Computed values

When a surface Si atom (bonded to 3 Si, and to S of the adsorbate; 0.4 Å below the adsorbate-free surface's top heavy atom) beside reacted SF6 (split into F3S (on Si) and 3 × F (on Si)) on Si(100)-p(2×2) (clean, buckled dimers) (surface concentration Γ = 0.85 nm⁻²) is calculated with PBEsol ΔSCF on r2SCAN+rVV10 geometries (remark: its lab check passed, but had no case like this; other products may be lower), the silicon 2p3/2 ionisation energy referred to the adsorbate-free surface's vacuum level after calibration against a single measured line is 104.94 eV and the Si 2p3/2 CLS relative to the substrate component is 0.60 eV.